Calculated properties

HSE06 gives Lu$_{3}$YO$_{6}$ (#146) an E$_{form}$ of -3.6 eV per atom.
PBE gives Tb$_{4}$Nb$_{2}$O$_{11}$ (#1) an E$_{form}$ of -3.2 eV per atom.
r2SCAN+rVV10 predicts that AgInSnS$_{4}$ (#74) has an E$_{form}$ of -0.6 eV per atom.
r2SCAN+rVV10 gives CsVCl6 (R-3m) an E$_{form}$ of -1.6 eV per atom.